| Formula | System | Functional | Remark | Result |
|---|---|---|---|---|
| Hf(NEtMe)4 adsorbed on Ge(100)-(2×1), with one Cl on each dimer atom | coverage 0.39 per nm², intact | r²SCAN+rVV10 | not checked against measurements; the gap nearly closes, so it's sensitive to the cell and method; at best metastable, as a reacted form is lower in r2SCAN+rVV10 | adsorption energy, negative when adsorption is favourable -0.70 eV |
| elementary step AlH3Cl* → AlH2Cl* + H* on the Al/Cu-terminated θ-CuAl2(101) surface | - | harmonic transition-state theory on r²SCAN+rVV10//rev-vdW-DF2 | the same calculation in rev-vdW-DF2 missed its lab check on barriers | 200 °C forward rate constant, log10(k/s⁻¹) 10.4; 300 °C forward rate constant, log10(k/s⁻¹) 10.8; 400 °C forward rate constant, log10(k/s⁻¹) 11.2; 300 °C reverse rate constant per site at unit coverages, log10(k/s⁻¹) 6.6 |